SevenNet-0 (machine-learned potential) run on FeCoPdPtB4 (space group Pm), (1+1) SL (remark: doubtful: it relaxed to a cell whose proportions differ from the given one's by over 8%) finished: energy of formation = -0.3 eV/atom
WC run on Au2AgIn (space group Pmm2) finished: energy of formation = -0.1 eV/atom
SevenNet-l3i5 (machine-learned potential) run on BaPBr (space group Cc) (remark: doubtful: it relaxed to a cell whose proportions differ from the given one's by over 8%) finished: energy of formation = -1.0 eV/atom
DFT (PBEsol) run on Fe2SbSe (space group P-6m2) finished: energy of formation = 0.0 eV/atom
r2SCAN meta-GGA run on palladium tin germanide (Pd2SnGe) (space group Pmn21) finished: energy of formation = -0.5 eV/atom
r²SCAN+D3(BJ) run on Sn2CSi (space group P-4m2) (remark: doubtful: it includes the strain energy of another functional's geometry) finished: energy of formation = 0.6 eV/atom
DFT (PBEsol) run on PtPdTe2Se2 (space group Pm) (remark: doubtful: it includes the strain energy of another functional's geometry) finished: energy of formation = -0.3 eV/atom
DFT-LDA run on tungsten molybdenum sulfide (WMoS4) (space group P-6m2) finished: energy of formation = -1.1 eV/atom
rSCAN run on titanium(IV) telluride (TiTe2), nanosheet (remark: doubtful: it includes the strain energy of another functional's geometry) finished: energy of formation = -0.8 eV/atom
MACE-MPA-0 (machine-learned potential) run on Ta2SiS2, sheet (remark: doubtful: it includes the strain energy of another functional's geometry) finished: energy of formation = -0.6 eV/atom
r2SCAN meta-GGA run on cesium platinum carbide (Cs2PtC2) (space group P-3m1) finished: energy of formation = -0.2 eV/atom
MACE-MPA-0 (machine-learned potential) run on gadolinium scandium oxide (GdScO3) (space group P3m1), (3+3) SL finished: energy of formation = -3.5 eV/atom